DFT results

- CdTeMoO6 (P-421m), sheet, 1 layer: PBE electron band mass 1.06 mₑ
- MgZnSiGeO6 (R3, rhombohedral): PBEsol electron band mass 0.30 mₑ
- Ge4SSeTe2 (Pm, monoclinic), 2D form, number of layers: 2: LDA (remark: doubtful) electron band mass 0.18 mₑ
- RbH2ZnOI3 (Cc, monoclinic): PBEsol electron band mass 0.31 mₑ
- Cu2ClI (Pmc2_1, orthorhombic): PBE+D3(BJ) electron band mass 0.16 mₑ
- CsRb3Se6 (Cm, monoclinic): PBEsol electron band mass 0.50 mₑ
- orthorhombic GeS (Pnma), sheet, 1 layer: r2SCAN (remark: doubtful) electron band mass 0.29 mₑ
- In2GaAl3SbAs5 (Cm, monoclinic): r2SCAN electron band mass 0.08 mₑ
- LaY2ScO6 (R3, rhombohedral): AM05 electron band mass 0.91 mₑ
- Mn2BiSbSe4I2 (Cm, monoclinic): LDA electron band mass 0.35 mₑ
- TiSnSi2O8 (P3m1, trigonal): PBE electron band mass 1.09 mₑ
- BiSbBr6 (R3, rhombohedral): LDA electron band mass 0.62 mₑ